DFT results

monoclinic CuF2 (P21/c)
functional: r²SCAN
elastic constant (C11): 110 GPa
elastic constant (C12): 66.7 GPa
elastic constant (C13): 73.9 GPa
elastic constant (C22): 108 GPa
elastic constant (C23): 81.6 GPa
elastic constant (C33): 127 GPa

monoclinic V2(PO4)3 (P21/c, monoclinic)
functional: r2SCAN+U
elastic constant (C46): -8.1 GPa

orthorhombic Nb3Fe4B7 (Cmcm, orthorhombic)
functional: r²SCAN
elastic constant (C44): 197 GPa
elastic constant (C55): 212 GPa
elastic constant (C66): 217 GPa

orthorhombic AgN3O4 (Pbca, orthorhombic)
functional: r²SCAN
elastic constant (C11): 22.7 GPa
elastic constant (C12): 10.1 GPa
elastic constant (C13): 19.2 GPa
elastic constant (C22): 36.2 GPa
elastic constant (C23): 36.4 GPa
elastic constant (C33): 59.5 GPa

Ba6Ge2O (P21/c)
functional: r²SCAN
elastic constant (C44): 16.5 GPa
elastic constant (C55): 12.5 GPa
elastic constant (C66): 13.8 GPa
elastic constant (C15): 0.3 GPa
elastic constant (C25): 1.0 GPa
elastic constant (C35): -2.0 GPa

monoclinic Y6Bi3SbAs2 (C2/m, monoclinic)
functional: r2SCAN+rVV10
elastic constant (C44): 68.7 GPa
elastic constant (C55): 36.3 GPa
elastic constant (C66): 33.0 GPa
elastic constant (C15): 16.4 GPa
elastic constant (C25): -9.4 GPa
elastic constant (C35): -8.0 GPa

BaPtSb2 (P2/m)
functional: r2SCAN+rVV10
elastic constant (C44): 28.5 GPa
elastic constant (C55): 30.0 GPa
elastic constant (C66): 53.6 GPa
elastic constant (C15): -11.4 GPa
elastic constant (C25): -28.9 GPa
elastic constant (C35): 4.6 GPa

Na2CdGe2S6 (Cc)
functional: r²SCAN
elastic constant (C46): 2.6 GPa

hexagonal Ti6VSb2 (P-62m, hexagonal)
functional: r²SCAN
elastic constant (C11): 166 GPa
elastic constant (C12): 106 GPa
elastic constant (C13): 83.6 GPa
elastic constant (C33): 152 GPa
elastic constant (C44): 72.4 GPa

trigonal KAgHfCl6 (P-31c, trigonal)
functional: r2SCAN+rVV10
elastic constant (C11): 33.3 GPa
elastic constant (C12): 23.4 GPa
elastic constant (C13): 14.1 GPa
elastic constant (C33): 15.5 GPa
elastic constant (C44): 9.1 GPa
elastic constant (C15): 4.8 GPa

orthorhombic Ti3Ru (Immm, orthorhombic)
functional: r²SCAN
elastic constant (C11): 291 GPa
elastic constant (C12): 88.5 GPa
elastic constant (C13): 101 GPa
elastic constant (C22): 267 GPa
elastic constant (C23): 98.4 GPa
elastic constant (C33): 269 GPa

tetragonal Y10C3Bi4 (I4/mmm, tetragonal)
functional: r2SCAN+rVV10
elastic constant (C11): 157 GPa
elastic constant (C12): 33.5 GPa
elastic constant (C13): 35.4 GPa
elastic constant (C33): 152 GPa
elastic constant (C44): 28.0 GPa
elastic constant (C66): 47.1 GPa